PET-OMat-S (machine-learned potential) gives the Ti4MnSe8(001) surface (space group #216) (10.4 Å thin film) a surface energy of 0.16 J/m².